First-principles data

According to r2SCAN, Sc2Si2O7 [P21/c] has a high-frequency dielectric constant of 3.37, a frequency of the lowest Γ-point optical mode of 97 cm^-1 and a highest zone-centre phonon wavenumber with the longitudinal-optical (LO) correction of 1237 cm^-1.
According to HSE06, orthorhombic Nb1 O5 Ta1 [Pnma, no. 62] has a high-frequency dielectric constant of 3.72, a frequency of the lowest Γ-point optical mode of 21 cm^-1 and a highest zone-centre phonon wavenumber with the longitudinal-optical (LO) correction of 1042 cm^-1.
At the HSEsol level, CdAlSbTe [R3m] shows a high-frequency dielectric constant of 8.70, a frequency of the lowest Γ-point optical mode of 40 cm^-1 and a highest zone-centre phonon wavenumber with the longitudinal-optical (LO) correction of 327 cm^-1.
According to r2SCAN0, Ruddlesden–Popper Ba3Zr2O7 has a high-frequency dielectric constant of 3.86, a frequency of the lowest Γ-point optical mode of 70 cm^-1 and a highest zone-centre phonon wavenumber with the longitudinal-optical (LO) correction of 701 cm^-1.
At the r2SCANh level, tetragonal Cu2 Ga1 In1 S4 [I-4, no. 82] shows a high-frequency dielectric constant of 6.82, a frequency of the lowest Γ-point optical mode of 76 cm^-1 and a highest zone-centre phonon wavenumber with the longitudinal-optical (LO) correction of 375 cm^-1.
According to r2SCAN, monoclinic Er1 I6 Li2 Na1 [C2, no. 5] has a high-frequency dielectric constant of 3.74.
According to r2SCAN, delafossite CuTaN2 [R-3m, no. 166] has a high-frequency dielectric constant of 13.37, a frequency of the lowest Γ-point optical mode of 66 cm^-1, a highest zone-centre phonon wavenumber with the longitudinal-optical (LO) correction of 794 cm^-1 and an average frequency of the IR-active modes of 89 cm^-1.
According to B3LYP, trigonal O6 Sn1 Zr2 [P-31m, no. 162] has a high-frequency dielectric constant of 4.39, a frequency of the lowest Γ-point optical mode of 53 cm^-1 and a highest zone-centre phonon wavenumber with the longitudinal-optical (LO) correction of 705 cm^-1.
According to r2SCANh, orthorhombic Bi3 Ga1 O6 [Cmc21, no. 36] has a high-frequency dielectric constant of 5.15, a frequency of the lowest Γ-point optical mode of -88 cm^-1 and a highest zone-centre phonon wavenumber with the longitudinal-optical (LO) correction of 708 cm^-1.
According to r2SCANh, In2Ti2O7 [Fd-3m] has a high-frequency dielectric constant of 5.57, a frequency of the lowest Γ-point optical mode of -79 cm^-1 and a highest zone-centre phonon wavenumber with the longitudinal-optical (LO) correction of 827 cm^-1.
According to r2SCANh, tetragonal Ba2 Hf1 O4 [I4/mmm, no. 139] has a high-frequency dielectric constant of 3.91, a frequency of the lowest Γ-point optical mode of 87 cm^-1 and a highest zone-centre phonon wavenumber with the longitudinal-optical (LO) correction of 649 cm^-1.
At the r2SCANh level, monoclinic Ga3 In1 N4 [Cm, no. 8] shows a high-frequency dielectric constant of 5.63, a frequency of the lowest Γ-point optical mode of 111 cm^-1 and a highest zone-centre phonon wavenumber with the longitudinal-optical (LO) correction of 732 cm^-1.
According to r2SCANh, orthorhombic O5 Sr1 Ti2 [Pnma, no. 62] has a high-frequency dielectric constant of 4.06, a frequency of the lowest Γ-point optical mode of 55 cm^-1 and a highest zone-centre phonon wavenumber with the longitudinal-optical (LO) correction of 942 cm^-1.
At the r2SCAN level, SmAlO3 perovskite shows a high-frequency dielectric constant of 4.09, a frequency of the lowest Γ-point optical mode of 83 cm^-1, a highest zone-centre phonon wavenumber with the longitudinal-optical (LO) correction of 760 cm^-1 and an average frequency of the IR-active modes of 229 cm^-1.
At the r2SCAN level, kesterite-type Ag2ZnGeS4 shows a high-frequency dielectric constant of 6.48, a frequency of the lowest Γ-point optical mode of 31 cm^-1, a highest zone-centre phonon wavenumber with the longitudinal-optical (LO) correction of 394 cm^-1 and a highest principal value of the static permittivity tensor ε(0) of 9.3.
According to r2SCAN, cubic Ca3 Cd1 Te4 [P-43m, no. 215] has a high-frequency dielectric constant of 4.60.